Calculated properties

We ran r²SCAN+rVV10 on the band of the symmetric Ru-F stretch of F bonded to three Ru (one mode per cell) at the reacting site after the step WF6 → WF5* + F* on pristine Ru(0001) (cell area 1.0 nm²) (remark: the product may have lower forms) and found that its d_avg of the bonds involved in the stretching mode is 2.245 Å and its Cartesian spring constant between the bonded atoms along the internuclear axis is 2.3 eV/Å².
We ran rev-vdW-DF2 on the band of the Zr-O stretch of OH bonded to Zr (the higher in wavenumber of 2 such; one mode per cell) at the reacting site before the step Zr-O-H* + Hf(NMe2)4 → Zr-O-Hf(NMe2)3* + HNMe2 (earlier: ZrCl4 binds at O-H and loses Cl as HCl, then H2O replaces the grafted group's Cl with OH, releasing HCl (three times)) on OH-terminated α-cristobalite SiO2(101) with 4.9 single Si-OH groups per nm² (cell area 1.6 nm²) and found that its d_avg of the bonds involved in the stretching mode is 1.926 Å.